First-principles data

reaction SiHCl3* → SiHCl2* + Cl* on Ni-terminated δ-Ni2Si(100) (b < a < c) with 22.9 Ni per nm² preadsorbed, 1.05 nm² cell / r2SCAN+rVV10//rev-vdW-DF2 (remark: the same calculation in rev-vdW-DF2 missed its lab check on clean surfaces' barriers; may include the slab's own magnetism; an adsorbed state may be short-lived; it may split as it lands; the saddle is mainly another motion than the bond's breaking) / activation energy from the adsorbed reactant: 0.32 eV
the reaction Al(CH3CH(CH2)CH3)3* → Al(CH3CH(CH2)CH3)2* + CH3CH(CH2)CH3* on Al-terminated RuAl(100) precovered with 1.2 chd per nm², 1.61 nm² cell, chd: 1,3-cyclohexadiene / rev-vdW-DF2 (remark: this method missed its lab check on clean surfaces' barriers; the path may rise further; only an estimate, as no saddle converged) / activation energy from the adsorbed reactant: 0.10 eV
reaction Ru(C2H5)Cp(CO)2* → Ru(C2H4)Cp(CO)2* + H* on Ru(10-11) / optB88-vdW//rev-vdW-DF2 (remark: the same calculation in rev-vdW-DF2 missed its lab check; the barrier may be far too high, as the path may not begin at the reactant's lowest pose) / activation energy from the adsorbed reactant: 0.74 eV
surface reaction cyclo[C(CHCH3)CHCHCHCH]* → cyclo[C(CHCH2)CHCHCHCH]* + H* over the Al-terminated (10-11) plane of Ni2Al3 / RPBE//rev-vdW-DF2 / activation energy from the adsorbed reactant: 1.25 eV / E_TS relative to the gas-phase reactant: -0.31 eV
decomposition of adsorbed CH3NH2 to adsorbed CH3 and adsorbed NH2 on the Pt(111) surface / rev-vdW-DF2 (remark: this method missed its lab check) / activation energy from the adsorbed reactant: 2.28 eV / E_TS relative to the gas-phase reactant: 0.84 eV
the reaction cyclo[CH2CH2CH2CHCHCH]* → chd* + H* on Mo/Si-terminated tetragonal MoSi2(110), chd: 1,3-cyclohexadiene / r2SCAN+rVV10//rev-vdW-DF2 (remark: the same calculation in rev-vdW-DF2 missed its lab check) / activation energy from the adsorbed reactant: 0.42 eV
reaction Ni(dmap)2* → Ni(CH3N(CH3)CH2C(CH3)O)(dmap)* + H* on Al/Ni-terminated NiAl(110) precovered with 4.9 C2H5 per nm², 1.64 nm² cell, dmap: 1-dimethylamino-2-propoxide / rev-vdW-DF2 (remark: this method missed its lab check on clean surfaces' barriers; the barrier may be too high, as the path starts above the reactants' lowest state) / activation energy from the adsorbed reactant: 1.20 eV / E_TS relative to the gas-phase reactant: 0.41 eV
Ir(hfac)(CO)2* → Ir(hfac)(CO)* + CO* step on an iridium(111) surface precovered with 5.0 oxygen atoms per nm², 1.61 nm² cell, hfac: hexafluoroacetylacetonate / r2SCAN+rVV10//rev-vdW-DF2 (remark: the same calculation in rev-vdW-DF2 missed its lab check on clean surfaces' barriers) / activation energy from the adsorbed reactant: 0.49 eV / E_TS relative to the gas-phase reactant: -2.58 eV / transition-state energy relative to that on the clean surface, both referenced to the gas phase: 0.76 eV
the reaction cyclo[C(CH3)(SiCl3)CHCHCHCH]* → (MeCp)* + SiCl3* on Si-terminated HfSi(210) (axes b < c < a) / RPBE//rev-vdW-DF2 (remark: the reactant is unbound in this method, so this means little) / activation energy from the adsorbed reactant: 1.14 eV
the reaction SiH3Cl* → SiH2Cl* + H* on Ru/Si-terminated CsCl-type RuSi(110) precovered with 14.4 Si per nm², 0.97 nm² cell / RPBE//rev-vdW-DF2 (remark: the reactant is unbound in this method, so this means little) / activation energy from the adsorbed reactant: 0.92 eV
reaction Rh(MeCp)(chd)* → Rh(MeCp)* + chd* on Rh(211), chd: 1,3-cyclohexadiene / rev-vdW-DF2 (remark: this method missed its lab check; an adsorbate's ring lies on the surface, and has nearly left its metal; DFT didn't follow the whole path) / activation energy from the adsorbed reactant: 0.10 eV
breakup of surface-bound SiHI2 into an adsorbed SiI2 fragment and one hydrogen adatom on the scandium/silicon-terminated (010) face of ScSi (c the shortest axis, b the longest) / r2SCAN+rVV10//rev-vdW-DF2 (remark: the same calculation in rev-vdW-DF2 missed its lab check; only an estimate, as no saddle converged; a reactant or product has no intact minimum; further bonds break past the saddle) / activation energy from the adsorbed reactant: 0.41 eV
reaction Hdmap* → dmap* + H* on Al/Cu-terminated η2-CuAl(001) (axes b < c < a), Hdmap: 1-dimethylamino-2-propanol, dmap: 1-dimethylamino-2-propoxide / optB88-vdW//rev-vdW-DF2 (remark: the same calculation in rev-vdW-DF2 missed its lab check) / activation energy from the adsorbed reactant: 0.22 eV / E_TS relative to the gas-phase reactant: -1.38 eV
reaction Ti(N(CH3)2)3(Cp)* → Ti(N(CH3)2)2(Cp)* + N(CH3)2* on Si-terminated C54-TiSi2(111) precovered with 13.2 H per nm², 1.82 nm² cell / optB88-vdW//rev-vdW-DF2 (remark: the same calculation in rev-vdW-DF2 missed its lab check on clean surfaces' barriers; the surface itself rearranges; the layer rearranges into a lower form than its reference; counts from the reactant's rearranged layer; the top may be too high, as its layer is in a higher form than the reactant's; the search may have missed a lower arrangement of the layer; may include a further rebuilding of the surface) / activation energy from the adsorbed reactant: 1.38 eV
reaction Mo(CH2CHCH2)Cp(CO)2* → Mo(cyclo[CCHCHCHCH])(CH2CHCH2)(CO)2* + H* on Mo(111) / optB88-vdW//rev-vdW-DF2 (remark: the same calculation in rev-vdW-DF2 missed its lab check) / activation energy from the adsorbed reactant: 0.66 eV / E_TS relative to the gas-phase reactant: -3.95 eV
decomposition of SiH2I2* to SiHI2* + H* on the Co/Si termination of CoSi(100) in the presence of preadsorbed cobalt (20.5 atoms/nm²), 1.17 nm² cell / RPBE//rev-vdW-DF2 (remark: an adsorbed state may be short-lived; it may split as it lands; the saddle is mainly another motion than the bond's breaking; further bonds break past the saddle) / activation energy from the adsorbed reactant: 0.18 eV